Crystal, Space group, Case, Theory, Result, measured
Na2TiO3, C2/c, -, r²SCAN, modulus of rigidity (G) 35.9 GPa; elastic modulus (E) 93.2 GPa; transverse contraction ratio 0.30; ρ_calc 2.96 g/cm³; hydrostatic bulk modulus 75.3 GPa; A_U 2.1, Na2TiO3 (phase not stated): density 3.19 g/cm³
Sc5Ni4Au, No. 123, -, r²SCAN, heat of formation -0.54 eV atom⁻¹, -
TaFe4Sn, F-43m, -, r²SCAN, Ta local moment -0.80 μ_B; Fe local moment 2.62 μ_B, -
Y4PdSe3, Cmmm, -, r²SCAN, first-neighbor distance r(Y–Pd) 2.80 Å; first-neighbor distance r(Y–Se) 2.89 Å, -
ScNi4Al8, No. 139, -, r²SCAN, heat of formation -0.61 eV atom⁻¹, -
La3GeSi, Pmmn, -, r²SCAN, average QTAIM charge of La 1.05 e; average QTAIM charge of Ge -1.58 e; average QTAIM charge of Si -1.56 e, -
YZr2Ti2, P4/mbm, -, r²SCAN, ε_2^inter(3 eV) 15; ε_2^inter(5 eV) 6.9, -
BaGd2Se4, No. 62, -, r²SCAN+rVV10 shifted to the HSE06 gap, n_a(589 nm) 2.66; RI at 589 nm (along b) 2.75; c-axis refractive index at 589 nm 2.73, -
Sc3Ru3GeP2, No. 189, -, r²SCAN, DOS(E_F) 0.27 per eV per atom, -
C14H10ClN3O4, No. 2, -, r²SCAN+rVV10, electron effective mass 26.00 m_0, -
Li2SrCu2Sb2, No. 166, -, r²SCAN, density of states at the Fermi level with spin-orbit coupling 0.11 per eV per atom, -
Ti4Ni3Ir, R-3m, -, r²SCAN, fractional change in magnetic moment per fractional change in volume 5.83; hydrostatic bulk modulus 182 GPa, -
Ba2ZnNpS5, No. 36, -, r²SCAN+rVV10, highest spin moment in any atom-centred sphere 2.91 μ_B; energy difference E_non-AM − E_AM between the most stable non-altermagnetic and altermagnetic orders -0.4 meV per magnetic atom, -
MgWRh6, No. 123, -, r²SCAN, average volume per atom 14.1 Å^3/atom, -
SrV3(BO3)4, No. 1, -, r²SCAN+U, first-neighbor distance r(B–O) 1.34 Å; first-neighbor distance r(V–O) 1.87 Å; first-neighbor distance r(Sr–O) 2.48 Å, -
Sr2MnTiO5, No. 46, -, r²SCAN+U, bulk modulus K 120 GPa, -
C3H5N3O2, No. 33, -, r²SCAN+rVV10, theoretical direct band gap 5.01 eV, -
Mo2Rh4Pt3, No. 12, -, r²SCAN, density of states at the Fermi level with spin-orbit coupling 0.99 per eV per atom, -
RbCrF4, No. 15, -, r²SCAN+U, average volume per atom 14.8 Å^3/atom, -
RhCuAl2, No. 67, -, r²SCAN, elastic constant C11 349 GPa; elastic constant C12 95.0 GPa; elastic constant C13 84.3 GPa; elastic constant C22 329 GPa; elastic constant C23 99.3 GPa; elastic constant C33 335 GPa, -
Tb10B2Br15, No. 2, -, r²SCAN+rVV10, unscreened plasma energy of the conduction electrons 1.15 eV; lowest principal unscreened plasma frequency 0.67 eV; lowest plasmon energy 16.80 eV; total solar absorptance of an opaque surface 76 %; daylight transmittance of a 10 nm film 63 %; width of the hyperbolic region 0.00 eV, -
HgPdIr2O6, Cmmm, 193Ir Mössbauer spectrum, r²SCAN, isomer shift (IS) at the Ir site relative to Ir metal -0.89 mm/s, -
Rb3U2PuTe6, No. 12, -, r²SCAN+rVV10, ΔE_hull 0.0 meV atom⁻¹; E_coh 4.09 eV atom⁻¹; ρ_calc 6.22 g/cm³, -
Ba2Sr2Bi2S, No. 139, -, r²SCAN+rVV10, ΔE_hull 17 meV atom⁻¹; E_coh 3.88 eV atom⁻¹; ρ_calc 5.37 g/cm³; formation energy with SOC -1.504 eV atom⁻¹, -